Compound  Space group  System  Functional  Remark  Result
fourth transition state in the aqueous cleavage of the Si-O bond of SiF3-OB(OH)2 (a cluster model of borosilicate glass) by HF  -  3 further explicit waters, etchant at 1 mol/L, associative path; at this point: Si-O breaks  ωB97M-V/SMD//B3LYP-D4  -  Wiberg index of the scissile Si–O bond to the leaving group 0.03; net atomic charge of the silicon centre from intrinsic atomic orbitals 2.07 e; IAO partial charge of the leaving oxygen atom -0.74 e
clean W(110) surface  -  reaction HfCp(NMe2)3 → Hf(C5H5)(NMe2)2* + NMe2* (HfCp(NMe2)3 = (cyclopentadienyl)tris(dimethylamido)hafnium) at a full inhibitor layer of ethanethiol (bound by EtSH → C2H5S* + ½ H2; 6.1 per nm²), 1.48 nm² cell  r²SCAN+rVV10  not checked against measurements; from a constrained structure, not a true saddle  transition-state energy relative to the separated reactants 4.99 eV; energy barrier with respect to the adsorbed state 5.50 eV; change in transition-state energy due to the inhibitor (inhibited − uninhibited, most favorable site on each) 7.96 eV
orthorhombic IrGa2  #63  r2SCAN structure, axes a < c < b  HSE  -  ballistic conductance per unit area across the (001) plane 0.195 ×10¹⁵ S/m²; ballistic conductance per unit area across the (100) plane 0.586 ×10¹⁵ S/m²; ballistic conductance per unit area across the (010) plane 0.184 ×10¹⁵ S/m²; ballistic conductance per unit area across the (110) plane 0.564 ×10¹⁵ S/m²; ballistic conductance per unit area across the (101) plane 0.556 ×10¹⁵ S/m²; ballistic conductance per unit area across the (011) plane 0.183 ×10¹⁵ S/m²
amorphous oxide of In and Zn in the atomic ratio 1:3  -  O atom (bonded to 4 Zn; 3.61 Å from the defect) at interstitial H (charge +1; as a hydroxyl; nearest metals Zn at 2.5 Å, Zn at 2.5 Å, Zn at 2.5 Å, Zn at 2.6 Å and Zn at 2.7 Å)  r²SCAN  such values missed their lab check; a learned potential made the glass  ¹⁷O quadrupole coupling C_Q (eQV_zz/h) 3.69 MHz; η (EFG) 0.79
In-Ga-Zn oxide (amorphous, 5:1:3 metal atomic ratio)  -  Zn atom (neighbours O at 1.94, 2.01, 2.03 and 2.14 Å; nearest metal In at 2.71 Å; 2.43 Å from the defect) at an O vacancy holding one H (charge 0; as H on metal; the missing O was bonded to 2 In, 1 Ga and 1 Zn; nearest metals Ga at 2.0 Å, In at 2.1 Å, In at 2.2 Å, Zn at 2.4 Å and In at 3.4 Å)  HSE06 on r²SCAN geometries  not checked against measurements; a learned potential made the glass; the isotropic part lacks core polarization; this form is never the stable one in HSE06  isotropic ⁶⁷Zn hyperfine coupling constant 57.5 MHz; smallest-magnitude principal value of the ⁶⁷Zn hyperfine tensor 48.9 MHz; ⁶⁷Zn HFC tensor principal value of intermediate magnitude 50.7 MHz; ⁶⁷Zn hyperfine coupling A_zz (largest-magnitude principal value) 72.9 MHz
clean m-ZrO2(-111)  -  O atom (in OH; bonded to H, and to Zr of the surface; accepting an H bond from O) of reacted H2O (split into OH (on Zr) and H (on O)), coverage 0.75 per nm²  r²SCAN ΔSCF on r²SCAN+rVV10 geometries  not checked against measurements; other products may be lower  O 1s binding energy shift relative to O bonded to 2 H in gas-phase H2O -4.03 eV; initial-state contribution to the oxygen 1s chemical shift from oxygen with 2 bonded hydrogen neighbours in H2O vapour -0.68 eV; screening contribution to the O 1s binding energy shift with respect to O bound to 2 H atoms in gaseous H2O -3.35 eV
tetragonal (P4mm) PbZr0.5Ti0.5O3(001) sandwiched between short-circuited Pt(001) electrodes  -  17 cation planes thick, ending in (Zr,Ti)O2, ordered alloy, fcc Pt strained to fit the film, abrupt single-domain model, at the interface that the polarization points away from  r²SCAN+rVV10  not checked against measurements  surface density of contacts between the film's O and the electrode's Pt 12.6 per nm²; shortest contact distance between film O and electrode Pt atoms 2.08 Å; average O(film)–Pt(electrode) contact distance 2.08 Å; surface density of contacts between the film's Zr and the electrode's Pt 12.6 per nm²; shortest contact distance between film Zr and electrode Pt atoms 3.05 Å; average Zr(film)–Pt(electrode) contact distance 3.05 Å
elementary step CHC* → C2* + H* on the Si-terminated (210) surface of HfSi (cell with b < c < a)  -  -  harmonic transition-state theory on optB88-vdW//rev-vdW-DF2  the same calculation in rev-vdW-DF2 missed its lab check on barriers  log₁₀ of the forward rate constant k_f (s⁻¹) at 200 °C 3.8; log₁₀ of the forward rate constant k_f (s⁻¹) at 300 °C 5.5; log₁₀ of the forward rate constant k_f (s⁻¹) at 400 °C 6.7; log10 of the backward rate constant in site⁻¹ s⁻¹ at 300 °C and unit coverages 6.5
Al(CH2CHCH2)Cl(ads) → Al(CH2CHCH2)(ads) + Cl(ads) on RhAl(110) with mixed Al/Rh termination  -  -  RPBE//rev-vdW-DF2  this method puts whole depositions too far uphill  ΔE of reaction with adsorbates at infinite separation 0.41 eV
amorphous oxide of In and Zn in the atomic ratio 1:1  -  O atom (bonded to 2 In and 2 Zn at 1.99 to 2.42 Å), defect-free, quenched sample 2  r²SCAN  such values missed their lab check; a learned potential made the glass  ¹⁷O quadrupole coupling C_Q (eQV_zz/h) 2.73 MHz; η (EFG) 0.53
gaseous Fe(CO)4(OH2)⁺  -  doublet, cation of: aquatetracarbonyliron  ωB97X-D3(BJ)  -  ∠(C–Fe–O)_max 156 deg
Ga2O3 (amorphous)  -  O atom (bonded to 3 Ga at 1.85 to 1.93 Å) (the lower in coupling of 2 such), defect-free, quenched sample 3  HSE06 on r²SCAN geometries  such values missed their lab check; a learned potential made the glass  ¹⁷O quadrupole coupling C_Q (eQV_zz/h) 5.61 MHz
gas-phase reaction BH2(OiPr) → BH + iPrOH  -  -  ωB97M-V//PBE0-D3(BJ)  not checked against measurements; the saddle lies below the separated products  ΔH‡ (298 K), one step 453.4 kJ mol⁻¹; single-step Gibbs free energy barrier at 298 K and 1 bar 450 kJ mol⁻¹; single-step Gibbs free energy barrier at 500 K and 1 bar 447 kJ mol⁻¹; single-step Gibbs free energy barrier at 700 K and 1 bar 444 kJ mol⁻¹
step c-[C(CH)CCHCHCH](ad) → c-[C(CH)CCCHCH](ad) + H(ad) on the Si-terminated (011) facet of PtSi (b < a < c)  -  -  harmonic transition-state theory on RPBE//rev-vdW-DF2  -  log₁₀ of the forward rate constant k_f (s⁻¹) at 200 °C -13.9; log₁₀ of the forward rate constant k_f (s⁻¹) at 300 °C -9.3; log₁₀ of the forward rate constant k_f (s⁻¹) at 400 °C -6.0; log10 of the backward rate constant in site⁻¹ s⁻¹ at 300 °C and unit coverages -0.9
Pd2Si  P-62m  randomly placed Pd vacancies, 12.2 per 100 lattice sites, or 18% of the Pd sites, atoms at rest, averaged over directions  PBEsol + Kubo-Greenwood  not checked against measurements; part may come from the host's own distortion; a cell changed shape, which a film might not allow  residual resistivity ρ_0 58.1 μΩ cm; specific residual resistivity of the defects ρ_0/c 4.8 μΩ cm per % of sites
α-quartz SiO2  P3221  Mg on Si's site next to N on O's site, charge +2, spin 1/2, about C1 symmetry, nucleus: O with 2 Si at 1.60 to 1.63 Å, 3.7 Å from the atom with the most spin  HSE  -  ¹⁷O Fermi contact term -2.13 MHz; A_dip(¹⁷O) (A∥ = A_iso + 2A_dip) -0.45 MHz; electric quadrupole interaction constant eQV_zz/h of O-17 -5.55 MHz; quadrupole asymmetry parameter 0.26; atomic spin population (Voronoi partitioning) 0.001 electrons; spin-up minus spin-down p occupation in the atom's PAW sphere 0.001 electrons